Calculated properties

1. Cu2GaAlTe4 [I-4]: DFT-PBEsol elastic constant C13 45.80 GPa, elastic constant C33 79.22 GPa, elastic constant C44 35.08 GPa, Poisson's ratio (Hill average) 0.301, longitudinal speed of sound in a polycrystal 4.021 km/s, transverse speed of sound in a polycrystal 2.146 km/s
2. SeP₂O₆F₂ [P3̄]: rVV10 elastic constant C13 15.36 GPa, elastic constant C33 30.73 GPa, elastic constant C44 18.12 GPa, Poisson's ratio (Hill average) 0.186
3. RhNaSe₂ [P3̄m1]: DFT-PBEsol elastic constant C13 36.80 GPa, elastic constant C33 72.46 GPa, elastic constant C44 24.71 GPa, Poisson's ratio (Hill average) 0.284, longitudinal speed of sound in a polycrystal 4.145 km/s, transverse speed of sound in a polycrystal 2.277 km/s
4. PtCuF₆ [R3̄]: DFT-PBEsol elastic constant C13 36.47 GPa, elastic constant C33 88.89 GPa, elastic constant C44 14.98 GPa, largest spin moment on one atom 0.660 μB, Poisson's ratio (Hill average) 0.324, longitudinal speed of sound in a polycrystal 3.023 km/s
5. Mg₄KAs₃ [P4/mmm]: AM05 elastic constant C13 7.27 GPa, elastic constant C33 39.67 GPa, elastic constant C44 2.70 GPa, Poisson's ratio (Hill average) 0.304
6. ZnCuAgGeS₄ [I4̄]: DFT-PBEsol elastic constant C13 67.08 GPa, elastic constant C33 102.8 GPa, elastic constant C44 38.24 GPa, Poisson's ratio (Hill average) 0.342, longitudinal speed of sound in a polycrystal 4.960 km/s, transverse speed of sound in a polycrystal 2.430 km/s
7. MgNaKTe₂ [I4̄m2]: WC elastic constant C13 9.28 GPa, elastic constant C33 35.16 GPa, elastic constant C44 1.64 GPa, Poisson's ratio (Hill average) 0.357
8. Sn₂ZrS₅Se [P3m1]: DFT (LDA) elastic constant C13 16.86 GPa, elastic constant C33 39.26 GPa, elastic constant C44 11.88 GPa, Poisson's ratio (Hill average) 0.245
9. YHfTaO6 [P42nm]: DFT-PBEsol elastic constant C13 137.3 GPa, elastic constant C33 436.9 GPa, elastic constant C44 78.28 GPa, Poisson's ratio (Hill average) 0.309, longitudinal speed of sound in a polycrystal 6.416 km/s, transverse speed of sound in a polycrystal 3.371 km/s
10. YEu₄Ba [P4/mmm]: DFT-PBEsol elastic constant C13 16.19 GPa, elastic constant C33 22.48 GPa, elastic constant C44 16.93 GPa, largest spin moment on one atom 7.276 μB, Poisson's ratio (Hill average) 0.270, longitudinal speed of sound in a polycrystal 2.208 km/s
11. Al₄Ga₂P₃As₃ [P3m1]: DFT-PBEsol elastic constant C13 37.90 GPa, elastic constant C33 164.1 GPa, elastic constant C44 34.35 GPa, Poisson's ratio (Hill average) 0.268, Vickers hardness (empirical estimate) 6.445 GPa, longitudinal speed of sound in a polycrystal 6.093 km/s
12. Ga₂In₃P₅ [I4̄m2]: DFT-PBEsol elastic constant C13 55.93 GPa, elastic constant C33 109.1 GPa, elastic constant C44 49.62 GPa, Poisson's ratio (Hill average) 0.276, Vickers hardness (empirical estimate) 5.787 GPa, longitudinal speed of sound in a polycrystal 5.206 km/s